{"formula": "amorphous InGaZnO4 (a-InGaZnO4)", "case": "Ga atom (bonded to 4 O; 2.86 Å from the defect) at interstitial H (charge +1; as a hydroxyl; nearest metals Ga at 2.5 Å, Ga at 2.6 Å, In at 2.6 Å, Ga at 2.9 Å and Zn at 3.1 Å)", "xc": "HSE06 on r²SCAN geometries", "remark": "such values missed their lab check; a learned potential made the glass", "nuclear quadrupole coupling constant C_Q of ⁷¹Ga [MHz]": -11.3}
{"formula": "L10 PtZn", "case": "r2SCAN lattice parameters and atomic positions", "xc": "r²SCAN with spin–orbit coupling", "product of bulk resistivity and electron mean free path for current along a, with constant mean free path [×10⁻¹⁶ Ω m²]": 13.2, "c-axis ρ₀λ figure of merit in the constant-mean-free-path approximation [×10⁻¹⁶ Ω m²]": 8.35, "ρ×λ figure of merit (constant mean free path, from the isotropic average of the conductivity tensor) [×10⁻¹⁶ Ω m²]": 11.1}